First-principles data

Within LDA, W2SSe3 in P3m1, #156 (remark: doubtful: it includes the strain energy of another functional's geometry) is found to have a formation energy per atom of -0.69 eV per atom. Within GGA-PBEsol, Ti3SnO8 in R-3, #148 is found to have a computed minimum direct band gap of 1.863 eV.